{"formula": "zircon-type hafnium silicate", "case": "Si-F pair (Si_Hf–F_O), charge 0, spin 1/2, about C1 symmetry, nucleus: Hf with 8 O at 2.05 to 2.30 Å, 3.17 Å from the atom with the most spin", "xc": "PBEsol on HSE06 geometries", "remark": "the isotropic part lacks core polarization", "Hf-177 isotropic HFCC [MHz]": 2.82, "axial part (A∥ − A_iso)/2 of the ¹⁷⁷Hf hyperfine tensor [MHz]": 0.19}
{"formula": "baddeleyite-type hafnium oxide", "case": "Li-In pair (Liᵢ–In_Hf), charge -1, spin 1/2, about C1 symmetry, nucleus: Hf with 7 O at 2.08 to 2.24 Å, 3.23 Å from the atom with the most spin", "xc": "PBEsol on HSE06 geometries", "remark": "hardly checked against measurements for such a metal; this charge is never the stable one; the orbital term is left out, and may be large; the isotropic part lacks core polarization", "Hf-177 isotropic HFCC [MHz]": -10.2, "axial part (A∥ − A_iso)/2 of the ¹⁷⁷Hf hyperfine tensor [MHz]": 4.97}